With HISS, we obtain for In3AlAs3Bi in R3m a theoretical band gap of 0.00 eV.

With hybrid DFT (HSE06), we obtain for Cu₃TaS₃Se in R3m (in the unit cell of Cu₃VS₃Se) a theoretical band gap of 2.72 eV.

With hybrid DFT (HSE06), we obtain for InGaAl₂O₆ in R3̄ ([0001] axis strained by +1%, remaining dimensions unchanged) a theoretical band gap of 4.89 eV.

In the lab, BaCu2SnS3Se (P31) shows a band gap of 1.8 eV. Calculations on BaCu₂SnS₃Se in P1 with DFT (r2SCAN) yield a theoretical band gap of 1.11 eV.